At the PET-OMat-S (machine-learned potential) level, CdSnSb2 in R3m shows a lowest optical phonon at the zone centre (negative if imaginary) of 20.29 cm⁻¹. At the PET-OMAD-S+D3(BJ) (machine-learned potential) level, SnGeSe4 in C2/m shows a lowest optical phonon at the zone centre (negative if imaginary) of 62.04 cm⁻¹. According to SevenNet-0 (machine-learned potential), PtNiAl2 in I4/mmm has a lowest optical phonon at the zone centre (negative if imaginary) of 55.34 cm⁻¹. At the DFT-PBEsol level, ordered GaP0.6As0.4 in R3m shows a lowest optical phonon at the zone centre (negative if imaginary) of 51.76 cm⁻¹. According to DFT-PBEsol, Ca2SbCl in P3m1 has a lowest optical phonon at the zone centre (negative if imaginary) of 75.23 cm⁻¹, a mean electronic relative permittivity of 5.667 and a long-wavelength refractive index (mean over directions) of 2.381. At the DFT-PBE level, K2PbSiTe4 in C2/m shows a lowest optical phonon at the zone centre (negative if imaginary) of 34.39 cm⁻¹. According to SevenNet-0 (machine-learned potential), TiZrCN in P4/mmm has a lowest optical phonon at the zone centre (negative if imaginary) of 165.2 cm⁻¹. According to PBE+D3(BJ), TiZrNTe2 in R3m has a lowest optical phonon at the zone centre (negative if imaginary) of 67.90 cm⁻¹. At the PET-MAD-S 1.6 (machine-learned potential) level, PbCdSeTe in R3m shows a lowest optical phonon at the zone centre (negative if imaginary) of 52.52 cm⁻¹. At the PET-OMAD-S+D3(BJ) (machine-learned potential) level, BiSbSTe2 in C2/m shows a lowest optical phonon at the zone centre (negative if imaginary) of 46.61 cm⁻¹. According to MACE-MPA-0+D3(BJ) (machine-learned potential), K4IrO4 in I4/m has a lowest optical phonon at the zone centre (negative if imaginary) of 107.5 cm⁻¹. At the SevenNet-0 (machine-learned potential) level, Ti6CN5 in Cmmm shows a lowest optical phonon at the zone centre (negative if imaginary) of 162.7 cm⁻¹.